When an I interstitial in cubic OsAl in No. 221 (minimum-energy configuration, I_Al plus kicked-out Al, I coordination 8 Os + 7 Al, off-lattice host Al) is calculated with r2SCAN, the nearest I–Os separation is 2.56 Å, the nearest I–Al separation is 3.05 Å and the off-center displacement of I from the vacancy at the nearest ideal Al site is 0.06 Å.